DFT results

We ran PBEsol ΔSCF on r2SCAN+rVV10 geometries on a Cl atom (in Cl3Si; bonded to Si; one of 3 alike) of the adsorbed product of the step O-H* + SiCl4 → O-SiCl3* + HCl on hydroxylated anatase TiO₂(001) slab with 4.7 terminally bound OH per nm² of surface (at a coverage of 0.78/nm²) (remark: not checked against measurements; the real surface's full reconstruction is left out; the product may have lower forms) and found that its core-level Cl 2p3/2 binding-energy shift (relative to Cl bonded to Si in gaseous SiCl4) is -1.16 eV.

We ran PBEsol ΔSCF on r2SCAN+rVV10 geometries on a Cl atom (bonded to P) of intact adsorbed PCl3 on clean NiSi(010) (Pnma setting, b the shortest axis) (at a coverage of 0.89/nm²) (remark: not checked against measurements; the thin slab distorts; the surface is metastable, as it has a lower form; at best metastable, as a reacted form is lower) and found that its core-level Cl 2p3/2 binding-energy shift (relative to Cl bonded to P in gaseous PCl3, after adding the adsorbate-free surface's work function) is -2.97 eV.

When a Cl atom (in Cl2Si; bonded to Si; accepting an H bond from O; Cl-Si 2.19 Å) of the adsorbed product of the step O-H* + O-SiCl3* → (O)2SiCl2* + HCl (earlier: SiCl4 binds at O-H and loses Cl as HCl) on hydroxylated alpha-phase Al₂O₃ (0001) with 15.3 × 10¹⁴ bridging OH groups per cm² (at a coverage of 0.73/nm²) is calculated with r2SCAN ΔSCF on r2SCAN+rVV10 geometries (remark: not checked against measurements; the product may have lower forms), the core-level Cl 2p3/2 binding-energy shift (relative to Cl bonded to Si in gaseous SiCl4) is -3.32 eV, the initial-state part of the Cl 2p3/2 shift (relative to Cl bonded to Si in gaseous SiCl4) is -2.18 eV and the final-state (screening) part of the Cl 2p3/2 shift (relative to Cl bonded to Si in gaseous SiCl4) is -1.14 eV.

We ran HSE06 ΔSCF on r2SCAN+rVV10 geometries on a Cl atom (bonded to Ti, and to Zr of the surface; one of 2 alike) of intact adsorbed TiCl4 on hydroxylated monoclinic ZrO₂(1̄11) surface (4.5 bridging OH/nm²) (at a coverage of 0.75/nm²) (remark: not checked against measurements; a bond of the surface opens) and found that its core-level Cl 2p3/2 binding-energy shift (relative to Cl bonded to Ti in gaseous TiCl4) is -2.68 eV.

We ran PBEsol ΔSCF on r2SCAN+rVV10 geometries on a Cl atom (in Cl4W; bonded to W) of the adsorbed product of the step WCl5 → WCl4* + Cl* on bare Ir(111) slab (at a coverage of 0.98/nm²) (remark: not checked against measurements; the product may have lower forms) and found that its core-level Cl 2p3/2 binding-energy shift (relative to Cl bonded to H in gaseous HCl, after adding the adsorbate-free surface's work function) is -3.45 eV.

When a Cl atom (in AlCl2; bonded to Al, and to Ta of the surface) of the adsorbed product of the step AlCl3 → AlCl2* + Cl* on bare Ta(110) slab (at a coverage of 0.81/nm²) is calculated with r2SCAN ΔSCF on r2SCAN+rVV10 geometries (remark: not checked against measurements; the product may have lower forms), the core-level Cl 2p3/2 binding-energy shift (relative to Cl bonded to Al in gaseous AlCl3, after adding the adsorbate-free surface's work function) is -2.57 eV, the initial-state part of the Cl 2p3/2 shift (relative to Cl bonded to Al in gaseous AlCl3, after adding the adsorbate-free surface's work function) is 0.62 eV and the final-state (screening) part of the Cl 2p3/2 shift (relative to Cl bonded to Al in gaseous AlCl3, after adding the adsorbate-free surface's work function) is -3.19 eV.

When a Cl atom (bonded to Si of the surface; one of 2 alike) of reacted NbCl5 (split into Cl3Nb (on Co and Si) and 2 × Cl (on Si)) on clean CoSi₂(111) surface with Si–Co–Si trilayer termination (at a coverage of 0.91/nm²) is calculated with RPBE ΔSCF on r2SCAN+rVV10 geometries (remark: not checked against measurements; other products may be lower), the core-level Cl 2p3/2 binding-energy shift (relative to Cl bonded to Nb in gaseous NbCl5, a mean over 5 such atoms, after adding the adsorbate-free surface's work function) is -2.40 eV.

We ran HSE06 ΔSCF on r2SCAN+rVV10 geometries on a Cl atom (bonded to Nb; Cl-Nb 2.32 Å; one of 2 alike) of intact adsorbed NbCl5 on (1̄11)-oriented monoclinic HfO₂ after surface hydroxylation (2.3 × 10¹⁴ terminal and 2.3 × 10¹⁴ bridging OH groups/cm²) (at a coverage of 0.76/nm²) (remark: not checked against measurements; a bond of the surface opens) and found that its core-level Cl 2p3/2 binding-energy shift (relative to Cl bonded to Nb in gaseous NbCl5, a mean over 5 such atoms) is -1.81 eV.

When a Cl atom (bonded to 2 Ga of the surface) of reacted BCl3 (split into BCl2 (on Ga and O) and Cl (on Ga)) on bare β-Ga2O3(010) (coverage 0.73 per nm²) is calculated with HSE06 ΔSCF on r2SCAN+rVV10 geometries (remark: not checked against measurements; the surface is metastable, as it has a lower form; other products may be lower), the core-level Cl 2p3/2 binding-energy shift (relative to Cl bonded to B in gaseous BCl3) is -1.69 eV.

When a Cl atom (bonded to Al, and to Cu of the surface; Cl-Al 2.17 Å, Cl-surface Cu 2.56 Å; one of 2 alike) of intact adsorbed Al2Cl6 on bare Cu(111) slab (at a coverage of 1.14/nm²) is calculated with r2SCAN ΔSCF on r2SCAN+rVV10 geometries (remark: not checked against measurements; partly dissociated, with a bond stretched by over 18%; at best metastable, as a reacted form is lower), the core-level Cl 2p3/2 binding-energy shift (relative to Cl bonded to Al in gaseous Al2Cl6, after adding the adsorbate-free surface's work function) is -2.06 eV, the initial-state part of the Cl 2p3/2 shift (relative to Cl bonded to Al in gaseous Al2Cl6, after adding the adsorbate-free surface's work function) is 0.44 eV and the final-state (screening) part of the Cl 2p3/2 shift (relative to Cl bonded to Al in gaseous Al2Cl6, after adding the adsorbate-free surface's work function) is -2.50 eV.

When a Cl atom (bonded to Si) of intact adsorbed SiH3Cl on pristine TiN(100) (at a coverage of 0.86/nm²) is calculated with RPBE ΔSCF on r2SCAN+rVV10 geometries (remark: not checked against measurements; at best metastable, as a reacted form is lower; the hole is probably overscreened in this small cell; a charge-transfer final state, so the main line may lie higher), the core-level Cl 2p3/2 binding-energy shift (relative to Cl bonded to Si in gaseous SiH3Cl, after adding the adsorbate-free surface's work function) is -4.29 eV.

We ran PBEsol ΔSCF on r2SCAN+rVV10 geometries on a Cl atom (bonded to 2 Al of the surface; one of 2 alike) of the adsorbed product of the step WCl4* → WCl3* + Cl* (earlier: WCl5 dissociates at its bond to Cl) on bare Al(111) slab (at a coverage of 0.91/nm²) (remark: not checked against measurements; the product may have lower forms) and found that its core-level Cl 2p3/2 binding-energy shift (relative to Cl bonded to H in gaseous HCl, after adding the adsorbate-free surface's work function) is -4.17 eV.

When a Cl atom (in Cl3W; bonded to W, and to Si of the surface; one of 2 alike) of reacted WCl5 (split into Cl3W (on Si) and 2 × Cl (on Si)) on p(2×2) asymmetric-dimer reconstruction of clean Si(100) (at a coverage of 0.85/nm²) is calculated with HSE06 ΔSCF on r2SCAN+rVV10 geometries (remark: not checked against measurements; other products may be lower), the core-level Cl 2p3/2 binding-energy shift (relative to Cl bonded to H in gaseous HCl) is -2.53 eV.

We ran HSE06 ΔSCF on r2SCAN+rVV10 geometries on a Cl atom (in ClF2; bonded to 2 F, and to O of the surface) of reacted ClF3 (split into ClF2 (on O and Zn) and F (on Zn)) on clean wurtzite ZnO(101̄0) (at a coverage of 0.75/nm²) (remark: not checked against measurements; other products may be lower; less sure, as electrons probably drifted into a level that the hole pulls down; functionals disagree widely) and found that its core-level Cl 2p3/2 binding-energy shift (relative to Cl bonded to 3 F in gaseous ClF3) is -3.72 eV.

We ran r2SCAN ΔSCF on r2SCAN+rVV10 geometries on a Cl atom (bonded to 3 Au of the surface) of the adsorbed product of the step SiH2Cl2 → SiH2Cl* + Cl* on bare Au(111) slab (at a coverage of 0.86/nm²) (remark: not checked against measurements; the real surface's full reconstruction is left out; the product may have lower forms) and found that its core-level Cl 2p3/2 binding-energy shift (relative to Cl bonded to Si in gaseous SiH2Cl2, after adding the adsorbate-free surface's work function) is -3.86 eV, its initial-state part of the Cl 2p3/2 shift (relative to Cl bonded to Si in gaseous SiH2Cl2, after adding the adsorbate-free surface's work function) is -0.09 eV and its final-state (screening) part of the Cl 2p3/2 shift (relative to Cl bonded to Si in gaseous SiH2Cl2, after adding the adsorbate-free surface's work function) is -3.77 eV.

We ran HSE06 ΔSCF on r2SCAN+rVV10 geometries on a Cl atom (in BCl2; bonded to B; one of 2 alike) of reacted BCl3 (split into CH3BCl2 (with CH3 from the slab, with no bond to the surface) and Cl (on Si)) on amorphous SiO2 with 2.1 OSiMe3 and 2.1 OH per nm² (coverage 0.69 per nm²) (remark: not checked against measurements; one small patch, and a learned potential made the glass; the surface is metastable, as it has a lower form; other products may be lower) and found that its core-level Cl 2p3/2 binding-energy shift (relative to Cl bonded to B in gaseous BCl3) is -1.81 eV.

When a Cl atom (bonded to 3 Y of the surface) of reacted SiMe3Cl (split into C3H9Si (on O and Y) and Cl (on Y)) on Y₂O₃(111) (bixbyite, clean surface) (at a coverage of 0.52/nm²) is calculated with r2SCAN ΔSCF on r2SCAN+rVV10 geometries (remark: not checked against measurements; other products may be lower), the core-level Cl 2p3/2 binding-energy shift (relative to Cl bonded to Si in gaseous SiMe3Cl) is -2.11 eV, the initial-state part of the Cl 2p3/2 shift (relative to Cl bonded to Si in gaseous SiMe3Cl) is -0.74 eV and the final-state (screening) part of the Cl 2p3/2 shift (relative to Cl bonded to Si in gaseous SiMe3Cl) is -1.37 eV.

We ran PBEsol ΔSCF on r2SCAN+rVV10 geometries on a Cl atom (bonded to Mo) of intact adsorbed MoO2Cl2 on In₂O₃(111) (bixbyite, clean surface) (at a coverage of 0.56/nm²) (remark: not checked against measurements; at best metastable, as a reacted form is lower; less sure, as electrons probably drifted into a level that the hole pulls down) and found that its core-level Cl 2p3/2 binding-energy shift (relative to Cl bonded to Mo in gaseous MoO2Cl2) is -2.32 eV.

We ran HSE06 ΔSCF on r2SCAN+rVV10 geometries on a Cl atom (bonded to Hf, and to C of the surface) of intact adsorbed HfCl4 on bare diamond(100), with symmetric dimers (2×1) (coverage 0.99 per nm²) (remark: not checked against measurements; a lower magnetic state wasn't used) and found that its core-level Cl 2p3/2 binding-energy shift (relative to Cl bonded to Hf in gaseous HfCl4) is -0.29 eV.

When a Cl atom (bonded to Ti, and to Al of the surface; one of 2 alike) of intact adsorbed TiCl4 on AlN(0001), with three F for every four top Al atoms (coverage 1.00 per nm²) is calculated with r2SCAN ΔSCF on r2SCAN+rVV10 geometries (remark: not checked against measurements; the slab has an unscreened polarization field; a bond of the surface opens), the core-level Cl 2p3/2 binding-energy shift (relative to Cl bonded to Ti in gaseous TiCl4) is -0.51 eV, the initial-state part of the Cl 2p3/2 shift (relative to Cl bonded to Ti in gaseous TiCl4) is 0.52 eV and the final-state (screening) part of the Cl 2p3/2 shift (relative to Cl bonded to Ti in gaseous TiCl4) is -1.03 eV.

We ran PBEsol ΔSCF on r2SCAN+rVV10 geometries on a Cl atom (in Cl4Ta; bonded to Ta; one of 4 alike) of the adsorbed product of the step O-H* + TaCl5 → O-TaCl4* + HCl on hydroxylated hexagonal La2O3(0001), with 10.0 OH per nm² (coverage 0.83 per nm²) (remark: not checked against measurements; one of several forms of this termination; the surface is metastable, as it has a lower form; the product may have lower forms; a little less sure, as it converged slowly) and found that its core-level Cl 2p3/2 binding-energy shift (relative to Cl bonded to Ta in gaseous TaCl5, a mean over 5 such atoms) is -2.29 eV.

When a Cl atom (in Cl3W; bonded to W) of the adsorbed product of the step WCl4* → WCl3* + Cl* (earlier: WCl5 dissociates at its bond to Cl) on bare Rh(111) (coverage 1.01 per nm²) is calculated with PBEsol ΔSCF on r2SCAN+rVV10 geometries (remark: not checked against measurements; the product may have lower forms), the core-level Cl 2p3/2 binding-energy shift (relative to Cl bonded to H in gaseous HCl, after adding the adsorbate-free surface's work function) is -3.99 eV.